DFT results

PBEsol run on ZrV2O6H2 (space group P-3m1), sheet, 1 layer finished: ionization potential = 7.81 eV